Si(111), with one H on each top Si atom, etch step (*Si)3SiH + HBr(g) → (*Si)3SiBr + H2(g) (HBr replacing H), 1.15 nm² cell by r²SCAN+rVV10 → Si-Br distance at the transition state (a bond that the reaction forms) 2.88 Å, H-H distance at the transition state (a bond that the reaction forms) 0.87 Å, Br-H distance at the transition state (a bond that the reaction breaks) 1.90 Å, Si-H distance at the transition state (a bond that the reaction breaks) 1.77 Å, lower bound on the transition state's imaginary frequency 653 cm-1
Ir(CO)2(ads) → Ir(CO)(ads) + CO(ads) on mixed-terminated (Al/Ir) IrAl(110) by RPBE//rev-vdW-DF2 (remark: an earlier saddle may be higher) → activation barrier from the adsorbed reactant 0.74 eV
t-HfO2:Ni (P42/nmc) with 3.12% Ni on the cation sublattice and 1.56% charge-compensating V_O on the O sublattice, σ = 0, single SQS configuration, Hf31NiO63 by r2SCAN (remark: not checked against measurements; the tetragonal cell is distorted, and is tetragonal only on average) → shortest edge of the pseudocubic cell 5.071 Å, middle edge of the pseudocubic cell 5.071 Å, longest edge of the pseudocubic cell 5.179 Å
an adlayer of HCOO on Ru(10-11), 0.93 nm² cell by rev-vdW-DF2 → mean formation energy per adsorbate (1.1 per nm², against H2O(g), CH4(g) and H2(g)) 0.52 eV, mean formation energy per adsorbate (2.2 per nm², against H2O(g), CH4(g) and H2(g)) 0.52 eV, mean formation energy per adsorbate (3.2 per nm², against H2O(g), CH4(g) and H2(g)) 0.54 eV, mean formation energy per adsorbate (4.3 per nm², against H2O(g), CH4(g) and H2(g)) 0.53 eV, mean formation energy per adsorbate (5.4 per nm², against H2O(g), CH4(g) and H2(g)) 0.57 eV, mean formation energy per adsorbate (6.5 per nm², against H2O(g), CH4(g) and H2(g)) 0.59 eV
aqueous cleavage of the Si-N bond of Si(OH)2-NH in the ring Si(OH)2NH(SiH2NH)3 (a cluster model of silicon nitride) by water, in neat water with 3 additional explicit waters, associative route by ωB97M-V/C-PCM//B3LYP-D4 (remark: this method missed its lab check) → Gibbs energy of the product complex relative to the separated reactants (25 °C) -8.9 kJ/mol
Cu2O(100) with 5.6 bridging OH per nm² (a model of copper's native oxide), reaction O-H* + Hf(OtBu)4 → O-Hf(OtBu)3* + tBuOH (Hf(OtBu)4 = tetrakis(tert-butoxo)hafnium), 1.43 nm² cell, gas at 10 Pa by transition-state theory on r²SCAN+rVV10 (remark: this method missed its lab check on sticking probabilities; crowded by its periodic images) → log10 of the reverse rate constant in s⁻¹ (250 °C) 6.0, log10 of the reaction probability per collision (250 °C) -0.1
YAgSn (space group #186), after r2SCAN structural relaxation by HSE06 + Boltzmann transport with a constant mean free path (remark: not checked against measurements) → transverse orbital magnetoresistance Δρ/ρ (averaged over three axes, with field times mean free path at 100 T nm) 1.3 %, transverse orbital magnetoresistance Δρ/ρ (averaged over three axes, with field times mean free path at 1000 T nm) 91 %, longitudinal orbital magnetoresistance Δρ/ρ (averaged over three axes, with field times mean free path at 100 T nm) 0.20 %, longitudinal orbital magnetoresistance Δρ/ρ (averaged over three axes, with field times mean free path at 1000 T nm) 6.2 %
wurtzite AlN (space group #186), As at the Al position, -2 charge state, As relaxed off-center, excluding scattering by free carriers, orientationally averaged by HSE06 (partly with r²SCAN force constants) + T-matrix and Boltzmann transport (remark: the same calculation in r2SCAN missed its lab check on dopants that give free carriers; the defect's scattering is probably a little low; from a small supercell, whose images affect the defect strongly) → lattice thermal conductivity at 300 K (1e17 defects/cm³) 338 W/(m K), lattice thermal conductivity at 300 K (1e18 defects/cm³) 319 W/(m K), lattice thermal conductivity at 300 K (1e19 defects/cm³) 229 W/(m K), lattice thermal conductivity at 300 K (1e20 defects/cm³) 92.2 W/(m K)